Calculated properties

[hybrid DFT (HSE06)] interstitial Fe inside the layer in free-standing monolayer 2H-MoS2 (remark: the same atoms are lower as another defect; such values missed their lab check): double donor level (2+/1+) above Ev = -0.33 eV, double donor level (2+/1+) below Ec = 2.55 eV, ε(+2/+1) vs. vacuum = -6.70 eV, donor level (1+/0) above Ev = 1.22 eV, donor level (1+/0) below Ec = 1.00 eV, ε(+1/0) vs. vacuum = -5.16 eV
[DFT-LDA] ZrO2 in the polar orthorhombic Pca2₁ phase with Y on 6.25% of the cation sublattice, layered by filling adjacent cation planes ⊥ b in turn, and charge-compensating vacancies on 1.56% of O sites, polar–spacer layer exchange pathway, uniform ferroelectric switching in a Zr30Y2O63 supercell at zero stress (remark: not checked against measurements): polarization reversal barrier = 24.7 meV per formula unit, reaction energy of polarization switching, E_final − E_initial, without dopant rearrangement = 11.1 meV per formula unit, Ps = ΔP/2 along the c axis = 50.3 μC/cm²
[r2SCAN+rVV10] amorphous SiO2 with 4.1 OH per nm², Cl atom (in AlCl2; bonded to Al; accepting 2 H bonds from O) of the adsorbed product of the step O-H* + AlCl3 → O-AlCl2* + HCl, coverage 0.69 per nm² (remark: one small patch, and a learned potential made the glass; the surface is metastable, as it has a lower form; the product may have lower forms): interatomic distance between bonded Cl and Al atoms = 2.14 Å, shortest d(H···A) of the accepted O–H···A hydrogen bonds = 2.34 Å, height h above the top non-H atom of the adsorbate-free slab = 1.5 Å
[r2SCAN+rVV10] short-circuited Al(001)/KNbO3(001)/Al(001) capacitor with a tetragonal P4mm film, 17 cation planes thick, ending in KO, fcc Al strained to fit the film, abrupt single-domain model, at the interface that the polarization points away from (remark: not checked against measurements; an electrode reconstructed): interlayer spacing between the last cation layer of the film and the first electrode layer = 2.61 Å, interface-plane rumpling on the electrode side = 1.15 Å, σ_Bader (electrode half next to the interface) = 4.14 e/nm², ⟨q_Bader⟩ of the film's outermost O atoms = -1.51 e, largest outward offset of the film's O from its terminal cation layer = 0.30 Å
[ωB97M-V//ωB97X-D3(BJ)] the gas-phase dissociation ScCl2(NHMe)⁺ → ScCl(NHMe)⁺ + Cl (remark: not checked against measurements): E_diss at 0 K = 2.84 eV
[PBE0-D3(BJ)/SMD//B3LYP-D4 with no outer waters] aqueous complexation of [Ba(H2O)9]²⁺ by C6H5O7³⁻ yielding [Ba(C6H5O7)(H2O)5]⁻ plus 4 H2O, ligand, in any protonation state: citrate (remark: the same calculation in ωB97M-V/SMD missed its lab check; the method's mean absolute error on like measurements is 8.8 log units): decadic logarithm of the complexation constant at 25 °C = 11.4
[LDA on r2SCAN+rVV10 geometries] a shorted capacitor of wurtzite AlN (0001) between Mo-ended MoN(0001) electrodes, 8 cation planes thick, NiAs-type MoN strained to fit the film, abrupt single-domain model (remark: the same calculation in r2SCAN+rVV10 missed its lab check; includes any change in the interface's bonding): change in electron Schottky barrier height on polarization reversal (P away from minus toward the electrode) = -0.62 eV
[RPBE//rev-vdW-DF2] the reaction TiHN* → TiH* + N* on N/Ti-terminated TiN(100) (remark: this method puts whole depositions too far uphill): reaction energy at infinite separation of the adsorbed species = 3.19 eV
[PBE0-D3(BJ)//ωB97X-D3(BJ)] electron-impact production of H⁺ from gaseous CaH with neutral Ca and 2 free electrons in the final state (remark: not checked against measurements): thermochemical reaction threshold ΔE(0 K) = 15.42 eV
[r2SCAN+rVV10] rearranged fluorinated rutile TiO2(110) with F at terminal and bridging sites, after HF adsorption to a coverage of 3.5 nm⁻², reaction HF(g) → HF(surface, split or whole), simulation cell with a 1.15 nm² cross-section parallel to the surface (remark: not checked against measurements; a rebuilt layer, which a real surface needn't reach; sensitive to the slab's thickness): cumulative average reaction energy up to this coverage, starting from zero = -0.95 eV, average reaction energy from 1.7 per nm² to this coverage = -0.95 eV
[DFT (r2SCAN)] Al in Fm-3m, #225, F-O complex (off-center substitutional F at the Al site, interstitial O), supercell of 108 sites, d(F–O) = 3.21 Å, no host neighbors in common, CN(F–Al) = 3, CN(O–Al) = 3: excess relaxation volume of the pair over the two separated defects combined = -1.0 Å^3, max. displacement of a matrix atom = 0.15 Å, q_Bader(F) = -1.04 e, shortest F-Al interatomic distance = 1.94 Å, displacement of F from the ideal lattice site = 1.50 Å, q_Bader(O) = -1.76 e
[DD-PBE0 on r2SCAN+rVV10 geometries] periodic (101) heterostructure of rutile-structured TiO2 and SiO2, space group P21, fully relaxed cell, 1/1 cation-plane repeat (remark: not checked against measurements): calculated E_gap = 3.26 eV
[hybrid DFT (HSE06)] N_O in low-density a-InGaZnO4 (5.24 g/cm³), oxygen site, original nearest neighbors: Zn 2.00 Å, In 2.04 Å, In 2.05 Å (remark: a learned potential made the glass; not checked against measurements, and a related check on crystals missed; a single hole may be bound too weakly; one site in one model): correlation energy U = -0.26 eV
[TASK on r2SCAN geometries] B-doped SiGe (F-43m, 3.7×10²⁰ cm⁻³, 1.56% of Ge sites substituted), ordered alloy supercell, periodic charge-neutral doping, pristine r2SCAN lattice constants, SOC not included (remark: not checked against measurements): zone-folding-corrected Fermi velocity ratio vF(doped)/vF(undoped band) = 0.99, spectral weight of the unfolded band at the Fermi surface = 99 %, contribution of boron orbitals to the band on the Fermi surface (FS) = 0.9 %, percentage contribution of the replaced atom to the undoped band at the Fermi level = 1.0 %
[HSE06 on r2SCAN geometries] non-crystalline Ga-Zn oxide of metal composition Ga:Zn = 1:2, O atom (neighbours Ga at 1.85 Å (which has 4 O), Zn at 1.98 Å (4 O), Zn at 2.05 Å (3 O), Zn at 2.13 Å (3 O); 3.21 Å from the defect) at an O vacancy (charge +1; the missing O was bonded to 1 Ga and 3 Zn; nearest metals Zn at 2.0 Å, Zn at 2.1 Å, Zn at 2.3 Å, Zn at 3.0 Å and Ga at 3.0 Å) (remark: not checked against measurements; a learned potential made the glass; this form is never the stable one in HSE06): A_iso(¹⁷O) = -44.5 MHz, ¹⁷O hyperfine coupling Axx (smallest-magnitude principal value) = -32.2 MHz, oxygen-17 principal hyperfine parameter A of intermediate magnitude = -32.5 MHz, ¹⁷O hyperfine tensor eigenvalue of greatest magnitude = -68.7 MHz
[DFT (r2SCAN)] Al-Sc compound Al3Sc in Pm-3m, #221, isolated 3.07 nm thick (111) slab, 13-atomic-layer slab, ordered N adsorption on the top side at a coverage of 3.5 × 10¹⁴ atoms/cm²: relaxed interlayer spacing d_1,2 (layers numbered from the top) = 2.543 Å, relaxed interlayer spacing d_2,3 (layers numbered from the top) = 2.381 Å, relaxed interlayer spacing d_3,4 (layers numbered from the top) = 2.367 Å